HSE06-D3(BJ)//r2SCAN+rVV10 with a ωB97M-V cluster correction run on (101) α-cristobalite SiO2 bearing 4.9 NH2 groups per nm², etch step (*O)SiF3 + H2O(g) → *OH + SiF3(OH)(g) (H2O breaking the last Si-O back bond; once the site has reacted with 2 HF), in-plane cell area of 1.63 nm² (remark: r2SCAN+rVV10 missed its lab check on barriers; the surface is metastable, as it has a lower form) finished: activation barrier relative to the adsorbed reactants = 1.37 eV, ΔE‡ measured from the separated reactants = 0.82 eV, Ea,rev (from adsorbed products) = 1.09 eV, overall Ea (max. rise from any state to a later one, incl. desorption) = 1.37 eV